When orthorhombic KNaAg2GeS4 in F222, orthorhombic is calculated with r2SCAN+rVV10, the density is 3.83 g/cm³, the energy above competing phases is 22 meV/atom and the cohesive energy is 3.49 eV/atom.

When Br_Sb in CuAu-I-type Ga2SbAs is calculated with a hydrogen-like model (on r2SCAN+rVV10's band mass) (remark: a hydrogen-like estimate), the defect's donor level by HSE06, below the conduction-band bottom is 0.00 eV and the defect's deepest level by HSE06, from the nearer band edge is 0.01 eV.

We ran r2SCAN on tetragonal Nb5GaSi2 in I4/mcm, tetragonal and found that its formation energy is -0.7 eV per atom.

We ran r2SCAN on Ag16Al15AsTe8Se24 in P1 and found that its bulk modulus is 52 GPa.

When rhombohedral DyMg2Cr3S8 in R-3m, rhombohedral is calculated with r2SCAN+rVV10 (remark: with most of the surface rearranged), the elongation of the equilibrium shape is 1.02, the flatness of the equilibrium shape is 1, the mean surface energy of the equilibrium shape is 0.85 J/m² and the formation energy of a 5 nm particle is -1.295 eV per atom.

When the (001) surface of Pd5SnP in P4/mmm is calculated with r2SCAN, the surface energy is 1.3 J/m².

We ran r2SCAN on a dilute Au solute in Hf5Si4 in P41212 and found that its heat of solution of Au is 0.45 eV, its heat of solution of Au at saturation is 0.95 eV and its change of volume by one atom of Au is 7.5 Å³.

When monoclinic Ru2Ir3 in C2/c, monoclinic is calculated with r2SCAN (remark: 52% if the elements aren't told apart), the share of the equilibrium shape on its main form of face is 19 %.

We ran r2SCAN on TlSc11Al12N24 in Pm and found that its bulk modulus is 168 GPa.

We ran r2SCAN+rVV10 on the (31-42) surface of PtBrCl in R-3m and found that its surface energy is 0.2 J/m².

We ran r2SCANh on monoclinic La24ScIn7O48 in Cm, monoclinic and found that its net magnetic moment is 0.0 μB per atom.

When cubic PaNi4Pt in F-43m, cubic is calculated with r2SCAN, the largest atomic moment is 0.31 μB, the magnetisation is 0.12 T and the size of the spin polarisation at Fermi level is 58 %.

We ran learned potential, on a structure that it relaxed and DFT didn't on a (010) slab of orthorhombic HfCuGe in Pnma, orthorhombic and found that its adsorption energy of CO by a learned potential, on a structure that it relaxed and DFT didn't is -1.76 eV.

When trigonal Fe2AlO6 in P321, trigonal is calculated with r2SCAN, the density is 4.88 g/cm³, the energy above competing phases is 115 meV/atom, the cohesive energy is 5.08 eV/atom and the states at Fermi level is 0.06 per eV per atom.

We ran DD-RSH-CAM with spin-orbit coupling on orthorhombic CuMg2GaSe4 in Pmn21, orthorhombic and found that its calculated excess of the least direct gap over the band gap by DD-RSH-CAM is 0.00 eV.

We ran derived from a search for surface states (r2SCAN) on monoclinic neodymium magnesium titanate (Nd2MgTiO6) in P21/c, monoclinic (remark: may differ on a face or cut of like energy; 4f levels left out) and found that its share of the crystal's semilocal gap that the face keeps is 86 %.